First-principles data

Zr2CN [P4/mmm] (+0.75% uniaxial strain along [100]) was studied in LDA, where its density of states at the Fermi level equals 0.244 states/eV per atom and its mean Fermi velocity equals 7.943 10⁵ m/s.